DFT results

Within the study of a molecule's splitting in DFT (r2SCAN, on a path from the gas that only a learned potential relaxed), the (0001) surface of Ac6NpO12 (R-3) (remark: on (0001)) is found to have a dissociative adsorption barrier of gas-phase H$_2$O with the functional used in this calculation of 0.00 eV.